With PET-OMat-S+D3(BJ) (machine-learned potential), we obtain for ordered GaTe₀.₇₅S₀.₂₅ (P3m1) (biaxial ε_∥ = -3%, (0001) plane) (remark: without LO-TO splitting) a highest zone-center phonon of 303 cm-1.
Calculations on CuPt-ordered InGaAs2 (R3m) (+2.4% biaxial strain in the (0001) plane, other dimensions held) with GGA-PBE (remark: without LO-TO splitting) yield a highest zone-center phonon of 222 cm-1.
With PET-OMat-S (machine-learned potential), we obtain for Mo₂HfCN₂ (P3m1) (remark: without LO-TO splitting) a highest zone-center phonon of 660 cm-1.
With PET-OMAD-S (machine-learned potential), we obtain for TaBe₂ (Fd3̄m) (at p = 6 GPa) (remark: without LO-TO splitting) a highest zone-center phonon of 644 cm-1.